Formula & Symmetry & System & Method & Remark & Result \\
\hline
BaTeSe2 & P4mm & +1% biaxial strain in the (001) plane & DFT (r2SCAN) & - & energy relative to the unstrained cell 2.750 meV/atom; mean in-plane stress, positive in tension 1.353 GPa \\
CeCoGe3 & I4mm & +1% uniaxial strain along [100], other dimensions held & DFT-PBEsol & - & density of states within about 0.2 eV of the Fermi level 1.316 states/eV per atom; energy relative to the unstrained cell 1.096 meV/atom; uniaxial stress, positive in tension 1.952 GPa \\
SnCu4In & F-43m & at the lattice parameters of AgCu4Sn & DFT-PBEsol & - & density of states within about 0.2 eV of the Fermi level 0.232 states/eV per atom; Drude plasma energy (mean over directions) 6.400 eV; resistivity times mean free path, ρλ (mean over directions) 12.55 10⁻¹⁶ Ω m² \\
ZnMg5S2Se2Te2 & P1 & - & DFT-PBEsol & - & calculated smallest direct gap 1.686 eV \\
Cs4ZnP2 & R-3m & +1.6% biaxial strain in the (0001) plane, other dimensions held & DFT-PBEsol & - & lowest optical phonon at the zone centre (negative if imaginary) 31.17 cm⁻¹ \\
CsKH2Br4 & I422 & - & DFT-PBEsol & doubtful & hole mass (harmonic mean over directions) 1.035 m_e \\
PdRh & I4_1/amd & - & r2SCAN+D3(BJ) & - & calculated band gap 0.0 eV \\
AlLaAgIn & F-43m & - & DFT (LDA) & without LO-TO splitting & highest zone-center phonon frequency 160 cm-1 \\
TeAsCl & P6_3mc & +2.4% axial strain in the [1-100] direction & rVV10 & - & energy relative to the unstrained cell 2.732 meV/atom; uniaxial stress, positive in tension 1.315 GPa \\
RaLi2GeSe4 & I-42m & (001)-plane biaxial strain: -1.6% & hybrid DFT (HSE06) & - & strain normal to the (001) plane 1.841 % \\
Co3Fe2Mn & P4/mmm & - & DFT-PBEsol & - & elastic constant C13 155.4 GPa; elastic constant C33 321.6 GPa; elastic constant C44 145.2 GPa; largest spin moment on one atom 2.999 μB; Poisson's ratio (Hill average) 0.267; longitudinal speed of sound in a polycrystal 6.574 km/s \\
MoYB4 & P6/mmm & - & DFT-PBEsol & - & formation energy -0.6 eV/atom \\
Al3ZnY2 & P3m1 & - & PET-OMAD-S (machine-learned potential) & - & shear modulus (Hill average) 55.69 GPa; Young's modulus (Hill average) 133.0 GPa; elastic constant C11 153.8 GPa; elastic constant C12 42.17 GPa; elastic constant C13 43.72 GPa; elastic constant C33 98.81 GPa \\
Cd2Mg2KP3 & R-3m & - & DFT (LDA) & - & volume 22 Å³/atom \\
HgCd6S6Se & R3m & - & Stillinger-Weber (force field) & - & lowest optical phonon at the zone centre (negative if imaginary) 33.16 cm⁻¹ \\
SnNi2 & Fd-3m & - & DFT (LDA) & - & volume 13 Å³/atom \\